r2SCAN-D4//rev-vdW-DF2 predicts that gaseous Li2(hmds)2(C4H10O)2 in the saturated vapor over solid Li2(hmds)2(C4H10O)2 (C4H10O has SMILES CCOCC) (molecular crystal, space group P-4n2, 2 formula units per primitive cell) (remark: the same calculation in rev-vdW-DF2 missed its lab check on differences between like compounds; melting and decomposition are ignored; this method overstates metal-organics' vapor pressures, on average over tenfold; a very soft mode may overstate the entropy and pressure) has an equilibrium mole fraction at the temperature corresponding to a vapor pressure of 1 mmHg of 0.83.

r2SCAN on HSE06 geometries gives the (C_O + Li_Ga) complex in β-Ga2O3 (charge +1, spin 1/2, on the Ga site with 6 O at a mean 2.00 Å and the O site with 4 Ga at a mean 2.01 Å, about Cs symmetry, nucleus: O with 4 Ga at 1.85 to 2.09 Å, 3.87 Å from the atom with the most spin, mean of 2 alike) (remark: this charge is never the stable one) a C_Q(¹⁷O) of -2.72 MHz and a ∫(ρ↑ − ρ↓) dV over the atom's Voronoi cell of 0.006 electrons.

RPBE//r2SCAN+rVV10 gives the reaction SiH2CH3* + H* → SiH2* + CH4(g) (elimination from an adsorbed fragment; the group's CH3 leaves with the other site's H) at two neighbouring rebonded atoms at a step's foot (Si-SiH2CH3 and Si-H) on otherwise H-terminated Si(001)-(2×1) with rebonded SB steps (4.73 nm² cell) (remark: not checked against measurements) an energy change of reaction to the separated products at the most favorable site identified of 0.63 eV.

harmonic transition-state theory on optB88-vdW//rev-vdW-DF2 gives the elementary step CH3CH(CH2)NC(CH3)NC(CH3)CH3* + * → CH3C(CH3)NC(CH3)NCH(CH2)CH2* + H* on NiAl(100) with Al termination (remark: the same calculation in rev-vdW-DF2 missed its lab check on barriers) a log10(k_f/s⁻¹) at 200 °C of 1.6, a log10(k_f/s⁻¹) at 300 °C of 3.5, a log10(k_f/s⁻¹) at 400 °C of 4.8 and a log10(k_rev/s⁻¹) at 300 °C, per site at unit coverages of -2.8.

RPBE predicts that Pd-doped Σ5 (310)[001] symmetric tilt grain boundary of bcc Mo (one solute atom per 0.78 nm²) (remark: only its sign in r2SCAN was checked against measurements) has a change in Griffith work of interfacial separation per solute atom (Rice-Wang, negative if embrittling), solute at the energetically preferred site on either fracture surface of -1.15 eV.

DFT (r2SCAN) gives the dangling orbital on indium coordinated by two P and one O in the vicinity of the interface that Al2O3 forms with the In-terminated (001) surface of InP (0.4 Å into the InP from interface 2, the lower cation-terminated (001) face of InP against Al2O3, total charge 0, reaction: In-H → H in one of that atom's back bonds) (remark: one path at one site in one model; the bonds that change differ from those named; the products have a lower arrangement; only H's modes are counted; not checked against measurements) a zero-point energy of the transition state minus that of the reactant state, with hydrogen of -0.047 eV, a change in forward barrier height due to zero-point energy, deuterated of -0.033 eV, a change in reverse barrier height due to zero-point energy, H case of -0.094 eV, a zero-point energy correction to the reverse barrier for deuterium of -0.067 eV, a ZPE correction to the reaction energy (H) of 0.048 eV and a reaction ZPE change, products minus reactants, with D of 0.034 eV.

HSE06-D3(BJ)//r2SCAN+rVV10 gives the reaction N-H* + SbCl3 → N-SbCl2* + HCl (first ligand exchange) on NH2/NH-terminated β-Si3N4(0001) (6.0 NH2 nm⁻², 6.0 NH nm⁻²) (1.50 nm² cell) (remark: r2SCAN+rVV10 missed its lab check on barriers; a higher saddle may lie on the way; no saddle was found) an activation barrier relative to the adsorbed state of 1.59 eV.

ωB97X-D3(BJ) predicts that the TS for the homogeneous vapor-phase exchange of ligands that converts WOF4 and In(CH3)3 into WO(CH3)F3 and In(CH3)2F (singlet path, step 2 of 2) has an In–F separation for the bond created by the reaction of 2.01 Å and a Mayer bond order of the In–F bond formed in the reaction of 0.64.